First-principles data

Formula & Functional & Remark & Result \\
\hline
the reaction Ni(CO)4(g) + 2 O2(g) → Ni(s) + 4 CO2(g) & ωB97M-V with measured sublimation enthalpies & this method missed its lab check & enthalpy change of the reaction at 298 K -10.80 eV \\
CH₂CHCH(ads) → CH₂CCH(ads) + H(ads) on Al-terminated Ni₂Al₃(101̄1) & r2SCAN+rVV10//rev-vdW-DF2 & not checked against measurements & energy of reaction with all species adsorbed separately -0.17 eV \\